DFT results

## GaNiSc2 (110) [P4/mmm], 6.8 Å thick layer
r²SCAN results
mean nearest-neighbour distance: 2.710 Å
film thickness (nucleus to nucleus): 4.839 Å
minimum interatomic distance: 2.505 Å

## Bi5SbSe2Te7 [Cm], 2D form, thickness of 2 layers
r2SCAN+D3(BJ) results
remark: doubtful
valence band maximum below the vacuum level: 5.3 eV

## HfFeMnSi2 [I-4m2], neutral Hf on the Fe site (Hf_{Fe}), simulation box of 25 atoms
HSE06 results
N(E) within ~0.4 eV of E_F: 0.265 states/eV per atom
spin polarization near the Fermi level: -6.78 %
total magnetization of the cell: 23.02 Bohr magnetons
maximum atom-resolved spin moment: 3.367 Bohr magnetons

## SnSc3O (100) [P4/mbm], 6.2 Å thick layer
MGGAC results
work function Φ: 2.7 eV

## PbZr2C MAX phase
vdW-DF3-opt1 results
N(E) within ~0.2 eV of E_F: 0.429 states/eV per atom

## ScBaB2O6 [R-3]
v2-sregTM results
N(E) within ~0.4 eV of E_F: 0.448 states/eV per atom

## 2H-WS2, Si-for-S substitution (Si_{S}), sublattice concentration 1/16
r2SCAN+D3(BJ) results
remark: doubtful: the moment doesn't fit the electron count, so bands are partly filled on this k-mesh
calculated E_gap (HOMO-LUMO): 0.000 eV

## Zn2Ag3F8 [C2/m]
PET-MAD-S 1.6 (machine-learned potential) results
average volume per atom: 14 Å³ per atom

## ZrCuGaSe3 [Cmcm], (110) surface, 10.8 Å film
MS1 results
remark: doubtful: it includes the strain energy of another functional's geometry
γ_surf: 0.4 J m⁻²

## ZrS2I2 [P-1], sheet, 1 layer
HSE06+D3 results
valence band maximum below the vacuum level: 6.7 eV

## AgAuZr6 (100) [I4/mmm], 11.2 Å thick layer
r2SCAN+D3(BJ) results
N(E) within ~0.2 eV of E_F: 1.187 states/eV per atom

## AgAu3 [I4/mmm]
r2SCAN+rVV10+SOC results
N(E) within ~0.4 eV of E_F: 0.273 states/eV per atom

## BiSbIn2O6 [R3]
r²SCAN results
electron effective mass m*: 0.89 m_0

## VWS2Se2 [P3m1]
r2SCAN+D3(BJ) results
a: 3.239 Å
unit-cell edge length c: 25.07 Å

## monoclinic CoBa2Si2O7, neutral Ba vacancy (V_{Ba}), 24-atom simulation cell, with respect to the elemental phases
HSE06 results
ΔE_f: 7.9 eV

## TiSnPtSe6 [P312]
vdW-DF2 results
remark: doubtful: the cell and its end members may not have kept one structure
mixing energy relative to Sn2PtSe6 and Ti2PtSe6 in the P-31m structure: 43.86 meV per atom